DFT results

Formula & Symmetry & Case & Functional & Remark & Isotropic ¹⁹³Ir hyperfine coupling a [MHz] \\
\hline
3C-SiC & F-43m, #216 & substitutional Ir impurity at the Si site (Ir_Si), 3C polytype, charge 0, spin 1/2, about Cs symmetry, nucleus: Ir with 4 C at 1.99 to 2.00 Å, part of the defect and with the most spin & PBEsol on HSE06 geometries & transition-metal guests' couplings missed their lab check; probably depends on the cell's size; much of the isotropic part may be the PAW potential's error; the PAW potential made test molecules' isotropic parts too large; the orbital term is left out, and may be large; the isotropic part lacks core polarization & -3.96 \\